{"formula": "trigonal GaAlP₂ (112̄0)", "sg": "P3m1, no. 156", "case": "5.7 Å film", "xc": "DFT (PBEsol)", "remark": "doubtful: it includes the strain energy of another functional's geometry", "surface energy [J/m²]": 0.90}
{"formula": "trigonal WSTe", "sg": "P3̄m1, no. 164", "case": "Liᵢ× center, under -2.25% of biaxial strain in the (0001) plane (on the ordered crystal's own axes), 24-atom cell, from the pure elements", "xc": "optB88-vdW", "defect formation energy [eV]": -0.86}
{"formula": "zinc-blende CdS", "sg": "F-43m", "case": "(110) surface, 12.4 Å film", "xc": "HSE06 hybrid DFT", "computed band gap [eV]": 2.58, "experiment": "bulk CdS (sphalerite, F-43m): band gap 2.42 eV (298 K)"}
{"formula": "rhombohedral Sc₂O₃ (0001)", "sg": "R3̄c, no. 167", "case": "4.7 Å film", "xc": "DFT (PBE)", "computed band gap [eV]": 2.53, "experiment": "bulk Sc2O3 (Ia-3): band gap 6.0 eV (approximate)"}
{"formula": "orthorhombic TaNbN₂ (010)", "sg": "Pmm2, no. 25", "case": "10.3 Å film", "xc": "r2SCAN meta-GGA", "surface energy [J/m²]": 3.31}
{"formula": "monoclinic Cu₃Se₂", "sg": "Cm, no. 8", "case": "Te_Se center, 1 in 12", "xc": "PET-OMAD-S (machine-learned potential)", "substitution energy [eV]": 0.39}
{"formula": "hexagonal TiSnO₄", "sg": "P6₃mc, no. 186", "xc": "rigid-ion Morse (force field)", "remark": "doubtful: the cell and its end members may not have kept one structure", "energy of mixing from TiO2 and SnO2 in the P63/mmc structure [meV/atom]": -1.504}
{"formula": "hcp Re (112̄0)", "sg": "P6₃/mmc, no. 194", "case": "5.5 Å film", "xc": "MACE-MPA-0 (machine-learned potential)", "surface energy [J/m²]": 3.19}
{"formula": "rhombohedral BaSrNF", "sg": "R3m, no. 160", "xc": "DFT (PBEsol)", "volume [Å³ per atom]": 20.4}
{"formula": "orthorhombic TaNbWC₃ (010)", "sg": "Imm2, no. 44", "case": "8.9 Å film", "xc": "DFT (PBE)", "mean distance to the nearest neighbour [Å]": 2.139, "distance between the film's outermost nuclei [Å]": 6.856, "shortest distance between two atoms [Å]": 2.037}
{"formula": "Ga3Al5As8", "sg": "Cm", "xc": "DFT (PBE)", "energy of formation [eV per atom]": -0.43}
{"formula": "trigonal SnGeSi", "sg": "P3m1, no. 156", "case": "Tl_Sn center (next to 4 Ge), 1 in 8", "xc": "r2SCAN meta-GGA", "remark": "doubtful", "substitution energy [eV]": 0.84}
{"formula": "AuCu3-type YIn₃", "xc": "r2SCAN meta-GGA", "remark": "doubtful", "mean Fermi velocity [10⁵ m/s]": 6.911}
{"formula": "tetragonal ReSTe", "sg": "I4̄m2, no. 119", "case": "v_S× center, 24-atom cell, from the pure elements", "xc": "PET-OMat-S (machine-learned potential)", "defect formation energy [eV]": 3.20}
{"formula": "orthorhombic Mn₂GaB (010)", "sg": "Pmn2₁, no. 31", "case": "6.5 Å film", "xc": "DFT (PBEsol)", "mean distance to the nearest neighbour [Å]": 2.095, "distance between the film's outermost nuclei [Å]": 4.424, "shortest distance between two atoms [Å]": 1.995}
{"formula": "monoclinic TaW₆ (001)", "sg": "C2/m, no. 12", "case": "7.0 Å film", "xc": "DFT (PBEsol)", "mean distance to the nearest neighbour [Å]": 2.618, "distance between the film's outermost nuclei [Å]": 5.606, "shortest distance between two atoms [Å]": 2.587}
{"formula": "tetragonal YB₄", "sg": "P4/mbm, no. 127", "case": "v_Y× center, 40-atom cell, Y-rich", "xc": "DFT (PBE)", "defect formation energy [eV]": 4.49}
{"formula": "chalcopyrite AgInTe₂ (110)", "case": "4.5 Å film", "xc": "DFT (PBE)", "electron affinity [eV]": 3.76}
{"formula": "MgSn5O6", "sg": "Pmm2", "case": "sheet, 2 layers", "xc": "rVV10", "cleavage energy [J/m²]": 0.47}
{"formula": "orthorhombic GeSc₂SeTe₃ (100)", "sg": "Imm2, no. 44", "case": "14.3 Å film", "xc": "MACE-MPA-0 (machine-learned potential)", "surface energy [J/m²]": 0.14}
{"formula": "orthorhombic VW₃Si₈", "sg": "Immm, no. 71", "xc": "DFT (PBE)", "energy of formation [eV per atom]": -0.37}
{"formula": "BiSb", "sg": "R3m", "xc": "DFT (PBEsol)", "lattice constant a [Å]": 4.429, "lattice constant c [Å]": 11.36, "density [g/cm³]": 8.543, "mean distance to the nearest neighbour [Å]": 2.999, "shortest distance between two atoms [Å]": 2.999, "experiment": "BiSb (R-3m): density 8.392 g/cm³ (284.15 K, specific gravity of Bi-Sb alloy)"}
{"formula": "orthorhombic GeSiO₄ (010)", "sg": "P2₁2₁2, no. 18", "case": "4.7 Å film", "xc": "HSE06@PBE", "computed band gap [eV]": 5.64}
{"formula": "trigonal WAlN₂", "sg": "P3m1, no. 156", "xc": "PET-OMat-S (machine-learned potential)", "elastic constant C44 [GPa]": 78.30, "Poisson's ratio (Hill average)": 0.334, "longitudinal speed of sound in a polycrystal [km/s]": 6.314, "transverse speed of sound in a polycrystal [km/s]": 3.156, "elastic Debye temperature [K]": 470.6}